Calculated properties

amorphous InGaZnO4, Zn atom (bonded to 4 O; 2.93 Å from the defect) at interstitial H (charge +1; as a hydroxyl; nearest metals Zn at 2.4 Å, Ga at 2.5 Å, In at 2.8 Å, In at 2.9 Å and Zn at 2.9 Å) / r2SCAN (remark: not checked against measurements; a learned potential made the glass; includes a lasting rearrangement of the glass; without the cell's charged background, about 0.2 eV higher per unit of positive charge; with the core hole its sign may differ) / initial-state contribution to the Zn 1s binding energy shift from the average over Zn atoms in the defect-free film -0.03 eV / initial-state Zn 1s core-level binding energy shift relative to the same atom in the defect-free structure 0.07 eV